formula, space group, case, observed, functional, remark, electron affinity (EA) [eV]
α-molybdenum trichloride, -, "sheet, 2 ML", -, PBEsol, "doubtful: the pseudopotential, basis or grid may have caused an error", 5.0
alpha-cristobalite silicon dioxide, P43212, "(0 0 1) facet, t_film = 7.0 Å", "SiO2 (amorphous): electron affinity = 0.9 eV (300 K, approximate)", PBEsol, -, 4.5
trigonal Ga2NAs, P3m1, "(11-20) facet, t_film = 5.4 Å", -, r2SCAN, -, 4.4
indium(III) antimonide-I, -, "(1 1 0) facet, t_film = 9.3 Å", "electron affinity = 4.59 eV (single crystal, (110) face, photoelectric threshold minus gap)", revTPSS, -, 3.8
orthorhombic AlH3 (aluminium hydride), Pnnm, "(0 1 0) facet, t_film = 3.7 Å", -, HSE06@PBE, -, 2.5
MgCd4Se2Te3, I-4m2, "(100) surface, 9.0 Å film", -, r2SCAN, -, 3.7
BN (boron nitride), -, sheet, -, PBE, -, 1.1
monoclinic ScLuO3, C2/m, "(0 0 1) facet, t_film = 5.9 Å", -, PBE, -, 2.2
Sb2Se2Te, -, "neutral Se vacancy (3-fold site) in a sheet, under -1.5% of biaxial strain in its plane, 35-atom cell", -, WC, doubtful, 4.6
hexagonal SiGe, P-6m2, "(0001) facet, H-terminated 19.4 Å slab", -, r2SCAN, -, 3.6
Bi2Br3Cl3, -, sheet, -, HSE06@PBE, doubtful, 4.1
Al5Ga3Te4Se4, -, sheet, -, PBE, doubtful, 3.8
monoclinic BaSnS2, P21/c, "(0 1 0) facet, t_film = 12.0 Å", -, HSE06@PBE, -, 1.7
tetragonal Sc3In2N5, I4/mmm, "(1 1 0) facet, t_film = 9.2 Å", -, r2SCAN, -, 3.3
GaAlTe2, -, sheet, -, optB86b-vdW, doubtful, 3.5
CdCl2, R-3m, "sheet, 2 layers", -, HSE06@PBE, -, 3.8
rhombohedral CdSnP2 (cadmium tin phosphide), R3m, "(11-20) facet, t_film = 8.5 Å", "CdSnP2 (chalcopyrite, I-42d): electron affinity = 4.41 eV", PBE+D3(BJ), -, 4.5
orthorhombic Y2O3 (yttrium(III) oxide), Pccn, "(0 1 0) facet, t_film = 18.2 Å", Y2O3 (Ia-3): electron affinity = 1.84 eV, PBE0@PBE, -, 1.2
monoclinic BaSe2 (barium diselenide), C2/c, "(0 1 0) facet, t_film = 9.6 Å", -, PBE, -, 3.2
alpha-quartz beryllium fluoride, P3121, "(0001) facet, t_film = 5.2 Å", -, r2SCAN, -, 1.8
trigonal Ge3Si2C, P3m1, "(11-20) facet, t_film = 7.4 Å", -, PBEsol, -, 4.7
GaAl2Sb3, -, "(11-20) film, t_film ≈ 9 Å, surface ∥ parent {110}_cubic, outermost Sb → As", -, PBE, -, 4.1
tellurium-I, -, "(0001) facet, t_film = 11.9 Å", Te (P3121): electron affinity = 4.6 eV, LDA, -, 5.2
InGaAsSb, P3m1, "(11-20) surface, 8.6 Å film", -, PBEsol, -, 3.9